Formula; Space group; Functional; Result
NbRb3Br6; P2_1/c, monoclinic; r2SCAN+rVV10; calculated Eg^dir 0.67 eV
Hg2LiCl5; P1, triclinic; HSE06; "calculated Eg^dir 4.05 eV; calculated band gap including spin-orbit coupling 3.70 eV; calculated direct gap Eg,dir with spin-orbit coupling included 4.05 eV"
CoCaBaN2; C2/m, monoclinic; HSE06; calculated Eg^dir 1.62 eV
AgSrSb; P6_3/mmc, hexagonal; HSE06; "calculated Eg^dir 0.96 eV; calculated band gap including spin-orbit coupling 0.25 eV; calculated direct gap Eg,dir with spin-orbit coupling included 0.78 eV"
RbI3; Pnma; r2SCAN+rVV10; "calculated Eg^dir 2.08 eV; calculated band gap including spin-orbit coupling 1.82 eV"
Co3Sb4O6F6; R3; HSE06; "calculated Eg^dir 3.67 eV; calculated band gap including spin-orbit coupling 3.63 eV"
LuCmSe3; Cmcm, orthorhombic; HSE06; "calculated Eg^dir 1.16 eV; calculated band gap including spin-orbit coupling 1.09 eV"
GaYTe3; Ama2, orthorhombic; r2SCAN+rVV10; "calculated Eg^dir 0.77 eV; calculated band gap including spin-orbit coupling 0.48 eV"
CsKPb2As2; P3m1; HSE06; "calculated Eg^dir 0.88 eV; calculated band gap including spin-orbit coupling 0.44 eV; calculated direct gap Eg,dir with spin-orbit coupling included 0.50 eV"
CuLaBaS3; Pnma, orthorhombic; HSE06; "calculated Eg^dir 1.91 eV; calculated band gap including spin-orbit coupling 1.89 eV"
CrAlY2O6; P2_1/c, monoclinic; HSE06; calculated Eg^dir 5.17 eV
Co3NiO8; R-3m, rhombohedral; r2SCAN+U+rVV10; calculated Eg^dir 1.52 eV